Calculated properties

At the PBEsol at r2SCAN's lattice level, the N_Si-Au_Si associate in Si (charge state 0, C_3v symmetry) (remark: the ground state's spin is unsure; another spin is lower in r2SCAN) shows an average N–Si bond length (3 bonds of the defect N, 64-site supercell, single k-point) of 1.863 Å.